Simulation summary

monoclinic MgCuSbSe3 (P2_1/m, monoclinic) by r2SCAN meta-GGA => sunlight absorbed by an opaque piece 63 %, daylight through a 10 nm film 32 %, width of hyperbolic range 0.08 eV, mean interband ε2 from 800 to 2500 nm 4.2
TmAlB4 (Pbam) by r2SCAN meta-GGA => elastic constant (C44) 107 GPa, elastic constant (C55) 107 GPa, elastic constant (C66) 232 GPa
monoclinic InSbTe3 (P2_1/m, monoclinic) by r²SCAN+rVV10 => states at the Fermi level per eV per atom of its element (In 5s) 0.016, states at the Fermi level per eV per atom of its element (In 5p) 0.008, states at the Fermi level per eV per atom of its element (Sb 5s) 0.055, states at the Fermi level per eV per atom of its element (Sb 5p) 0.024, states at the Fermi level per eV per atom of its element (Te 5s) 0.001, states at the Fermi level per eV per atom of its element (Te 5p) 0.10
tetragonal CuPaGeO (P4/nmm, tetragonal) by r2SCAN meta-GGA => mean Bader basin volume (Pa) 18.1 Å³, mean Bader basin volume (Cu) 13.2 Å³, mean Bader basin volume (Ge) 19.3 Å³, mean Bader basin volume (O) 10.8 Å³